Simulation summary

According to r²SCAN+D3(BJ)-ATM, P replacing S (P_S) in orthorhombic Cs2PdS2 (Immm) (1/14 substitution) has a substitutional energy of 1.81 eV.
According to GGA-PBEsol, orthorhombic CsRbPdSe2(100) (Imm2) (7.6 Å thick film) has a VBM depth below vacuum of 2.78 eV.
According to HSE, the (11-20) surface of CsCrSe2 (R-3m) (9.6 Å film) has a VBM depth below vacuum of 3.65 eV.
At the GGA-PBEsol level, B2 ScAg(110) (Pm-3m) (7.2 Å thick film) shows a surface formation energy of 1.29 J m⁻².
According to r²SCAN, orthorhombic Ni5Ge(010) (Cmmm) (10.4 Å thick film) (remark: doubtful: it includes the strain energy of another functional's geometry) has a surface formation energy of 2.59 J m⁻².
According to LDA, rhombohedral KZn4P3(11-20) (R-3m) (8.0 Å thick film) has a VBM depth below vacuum of 4.38 eV.
At the r²SCAN level, the (010) surface of MgCdTe2 (C2/m) (8.4 Å film) shows an electron affinity (EA) of 4.45 eV.
According to GGA-PBEsol, monoclinic Ca2MgHg3O6 (C2/m) has a bulk modulus B_0 of 82 GPa.
According to GGA-PBEsol, orthorhombic Ti5Tl3 (Cmmm) has a net spin moment of 0.09 Bohr magnetons per atom.
According to r²SCAN, tetragonal Ru4Ir4Co (I4/mmm) has a lattice parameter along the a axis of 8.029 Å and a lattice constant c of 3.765 Å.
According to r²SCAN, the (101) surface of CuAl6 (I4/mmm) (8.4 Å film) has a surface formation energy of 1.19 J m⁻².
According to r²SCAN+rVV10, a free-standing 2D crystal of CdI2-type SiS2 (2L) has an electron affinity (EA) of 5.02 eV.
According to r²SCAN, the neutral Bi vacancy (V_Bi) (next to 3 Bi and 3 Se) in trigonal SnBiSe (P3m1) (24-atom supercell, referenced to the pure elements) (remark: doubtful: it includes the strain energy of another functional's geometry) has an energy of formation of 1.11 eV.
At the GGA-PBEsol level, hexagonal NpCl3(0001) (P63/m) (8.4 Å thick film) shows a VBM depth below vacuum of 4.67 eV.
According to HSE03+SOC, orthorhombic ScTaCo2Bi2 (Pmn21) has a calculated E_g (direct) of 0.975 eV.
According to GGA-PBEsol, Ge replacing Al (Ge_Al) (site 2 of 5) in monoclinic In3Al5PAs7 (Cm) (1/15 substitution) has a substitutional energy of 1.45 eV.